With r2SCAN meta-GGA, we obtain for Cu₄Ag₃In₃Sn₂ intermetallic in Cm a D(E) averaged from about 0.4 eV below to about 0.4 eV above EF of 0.343 states/eV per atom.
Calculations on the yttrium platinum silicide YPt₂Si in Pnma with r2SCAN meta-GGA yield a D(E) averaged from about 0.4 eV below to about 0.4 eV above EF of 0.350 states/eV per atom.
With r²SCAN+D3(BJ)-ATM, we obtain for HfZrNb₂Sn₂ intermetallic in Fmm2 a D(E) averaged from about 0.4 eV below to about 0.4 eV above EF of 0.546 states/eV per atom.
With DFT (PBEsol), we obtain for a neutral N interstitial (Nᵢ) in Pd₁₅CuIn₄ intermetallic in P4/mmm (supercell size: 40 atoms) a D(E) averaged from about 0.4 eV below to about 0.4 eV above EF of 0.755 states/eV per atom.
With DFT (PBEsol), we obtain for Pd replacing Co (Pd_Co) in CoNiCu₂ intermetallic in P3m1 (11.1% Pd-doped) a D(E) averaged from about 0.4 eV below to about 0.4 eV above EF of 0.860 states/eV per atom, a spin polarization ratio near the Fermi energy of -56.21 %, a M_tot per cell of 18.8 Bohr magnetons and a maximum spin magnetic moment on a single atom of 1.698 Bohr magnetons.
With r2SCAN meta-GGA, we obtain for a neutral Ag-on-Au antisite defect (Ag_Au) (next to 2 Pd and 6 Sn) in Pd₃Au₄AgSn₈ intermetallic in P-3m1 (supercell size: 48 atoms) a D(E) averaged from about 0.4 eV below to about 0.4 eV above EF of 0.349 states/eV per atom.
Calculations on a neutral N interstitial (Nᵢ) in MgCu2-type LaAl₂ (supercell size: 24 atoms) with optB88-vdW yield a D(E) averaged from about 0.4 eV below to about 0.4 eV above EF of 0.583 states/eV per atom.
With HSE06 hybrid DFT, we obtain for ScPd₁₄Zn intermetallic in P4/mmm a D(E) averaged from about 0.4 eV below to about 0.4 eV above EF of 0.725 states/eV per atom, a modulus of rigidity (Hill average) of 37.08 GPa, a modulus of elasticity (Hill average) of 103.5 GPa, a C11 of 242.2 GPa, a C12 of 101.2 GPa and a C13 of 153.9 GPa.